First-principles data

With r2SCAN+rVV10, we obtain for a (0001)-oriented F<sub>2</sub>NiPt surface [R-3m] (top layer F, then Ni) a work function of 6.54 eV.

Calculations on a (01-12)-oriented Ba<sub>2</sub>Cu<sub>2</sub>IrO<sub>6</sub> surface [R-3m] (top layer BaO, then Cu) with r²SCAN yield a work function of 2.94 eV.

With r²SCAN, we obtain for a (10-10)-oriented Ba<sub>6</sub>CuPd surface [P-31c] (top layer Ba<sub>4</sub>Cu, then Ba<sub>4</sub>Pd<sub>2</sub>) a work function of 2.35 eV.

With r²SCAN, we obtain for a (100)-oriented Fe<sub>2</sub>ScSi<sub>2</sub> surface [Pbcm] (top layer Si, then Fe) a work function of 5.16 eV.

With r²SCAN, we obtain for the (110) surface of Sr8Al7 [P213] (ending in Sr (out of SrAl) over Sr, Al (out of SrAl) and Sr) a work function of 2.82 eV.

Calculations on a (001)-oriented GaLa<sub>2</sub>Pd<sub>4</sub>Si<sub>3</sub> surface [P-4m2] (top layer Pd, then GaSi) with r²SCAN yield a work function of 4.33 eV.

Calculations on the (0001) surface of hcp Hf [P63/mmc] (ending in Hf over Hf) with r²SCAN yield a work function of 4.46 eV. As measured, Hf (P63/mmc) has a work function of 3.9 eV (commercially pure, 0.2-3% Zr).

With r²SCAN, we obtain for the (001) surface of CuP2 [P21/c] (ending in CuP over P) a work function of 4.78 eV.

Calculations on a (10-11)-oriented CrCuSe<sub>2</sub> surface [R3m] (top layer Se, then Cu) with r²SCAN yield a work function of 5.10 eV.

Calculations on a (10-11)-oriented WC-type NNb surface (top layer N, then Nb) with r²SCAN yield a work function of 3.30 eV. Experiment gives NNb (phase not stated) a work function of 3.92 eV.

With r2SCAN+rVV10, we obtain for a (10-1)-oriented AgMo<sub>6</sub>Te<sub>6</sub> surface [C2/m] (top layer Te, then Te and Mo) a work function of 5.07 eV.

With r²SCAN, we obtain for a (10-10)-oriented Ba<sub>4</sub>Ir<sub>2</sub>O<sub>9</sub> surface [P-3m1] (top layer half a plane of O, then O) a work function of 4.65 eV.

Calculations on a (201)-oriented Ga<sub>5</sub>W<sub>2</sub> surface [P4/mbm] (top layer WGa, then Ga) with r²SCAN yield a work function of 4.41 eV.

With r²SCAN, we obtain for a (11-20)-oriented Co<sub>2</sub>Sn<sub>3</sub>Te<sub>3</sub> surface [R-3] (top layer half a plane of Te, then Sn<sub>3</sub>Te<sub>2</sub>) a work function of 4.55 eV.

Calculations on a (110)-oriented Cu<sub>2</sub>InY<sub>2</sub> surface [P4/mbm] (top layer half a plane of Y, then 2 In) with r²SCAN yield a work function of 3.86 eV.

Calculations on a (10-10)-oriented Al<sub>3</sub>O<sub>2</sub>Y<sub>9</sub> surface [P-3m1] (top layer 2 Y, then YAlO, 2 Y and YAlO) with r²SCAN yield a work function of 3.20 eV.

With r²SCAN, we obtain for a (10-11)-oriented Mg<sub>15</sub>Si surface [P-6m2] (top layer 4 Mg, then 4 Mg and Mg<sub>3</sub>Si) a work function of 3.82 eV.

Calculations on a (101)-oriented GeSiTi<sub>2</sub>V<sub>2</sub> surface [P4mm] (top layer Ti, then Ti and V) with r²SCAN yield a work function of 3.70 eV.

With r²SCAN, we obtain for a (010)-oriented Al<sub>2</sub>CrFe<sub>3</sub> surface [Cmmm] (top layer CrFe<sub>2</sub>Al, then CrFe<sub>2</sub>Al) a work function of 4.67 eV.

Calculations on the (100) surface of Ta3Al2C [P4132] (ending in half a plane of TaC over Al) with r²SCAN yield a work function of 4.03 eV.

With r²SCAN, we obtain for the (210) surface of VNiSi [Pnma] (ending in Si over V) a work function of 4.82 eV.

Calculations on a (111)-oriented Cu<sub>4</sub>InMg surface [F-43m] (top layer 3 Cu, then Mg) with r²SCAN yield a work function of 4.55 eV.

Calculations on a (100)-oriented AuLa<sub>2</sub>Rh surface [Amm2] (top layer LaRh, then LaAu) with r²SCAN yield a work function of 2.71 eV.

Calculations on a (101)-oriented Al<sub>4</sub>CoLa surface [Pmma] (top layer La, then Al) with r²SCAN yield a work function of 3.02 eV.